DFT results

When Ba2ScZrSe6 [Fm-3m] is calculated with r2SCAN+rVV10, the plasma frequency is 2.29 eV, the rms Fermi velocity is 4.00 ×10⁵ m/s and the resistivity times mean free path is 37.7 ×10⁻¹⁶ Ω m².